Simulation summary

Calculations on the reaction O-[C4H12NSi]* + Hf(OtBu)4 → O-Hf(OtBu)3* + [C4H12NSi]OtBu (Hf(OtBu)4 = tetrakis(tert-butoxo)hafnium) at a full inhibitor layer of bis(dimethylamino)dimethylsilane (bound by SiMe2(NMe2)2 + H* → SiC4H12N* + C2H7N; 2.1 per nm²) on amorphous SiO2 with 4.1 OH per 100 Å² of surface (1.45 nm² cell, gas at 10 Pa) with transition-state theory on HSE06-D3(BJ)//r2SCAN+rVV10 (remark: not checked against measurements; crowded by its periodic images; one patch of a glass that a learned potential made; the slab has a lower form; with estimated vibrations) yield a log10 of the rate constant of the reaction from the adsorbed state in s⁻¹ (250 °C) of -20.1.